{"compound": "hydroxylated (101) face of α-cristobalite SiO2 with 4.9 OH nm⁻² present as single silanols", "system": "band of the O-H stretch of OH bonded to Si (one mode per cell) at the reacting site after the step O-H* + SiMe3(OEt) → O-SiMe2(OEt)* + CH4, 1.6 nm² cell", "method": "r2SCAN+rVV10", "remark": "such values missed their lab check in r2SCAN+rVV10; the product may have lower forms", "harmonic vibrational frequency [cm-1]": 3792, "anharmonic frequency (Morse estimate) [cm-1]": 3604, "vibrational wavenumber in the harmonic approximation with hydrogen exchanged for deuterium [cm-1]": 2762}
{"compound": "β-Si3N4(0001) with NH2 and NH coverages of 6.0 and 6.0 nm⁻²", "system": "band of the Si-N stretch of NH2 bonded to Si (mixed with the motion of the slab's own bonds; 7 modes per cell) at the reacting site before the step N-H* + MoF6 → N-MoF5* + HF, 1.5 nm² cell", "method": "PBEsol", "remark": "such values missed their lab check in r2SCAN+rVV10; other bonds also changed, which the equation doesn't show", "intensity-weighted mean harmonic frequency [cm-1]": 822}
{"compound": "amorphous HfO2 with 6.7 OH/nm²", "system": "band of the bend of OH bonded to two Hf (mixed with the antisymmetric Hf-O stretch of O bonded to two Hf; the 4th highest in wavenumber of 6 such; 5 modes per cell) at the reacting site before the step O-H* + O-HfCl3* → (O)2HfCl2* + HCl (earlier: HfCl4 binds at O-H and loses Cl as HCl), 1.2 nm² cell", "method": "rev-vdW-DF2", "remark": "such values missed their lab check in r2SCAN+rVV10; one small patch, and a learned potential made the glass", "intensity-weighted mean harmonic frequency [cm-1]": 787}